Computed values

Compound  Space group  Functional  Relative energy E_rel (reference: P-6m2 structure) [meV atom⁻¹]
GaScN2  P-4m2, no. 115  MACE-MPA-0 (machine-learned potential)  16.38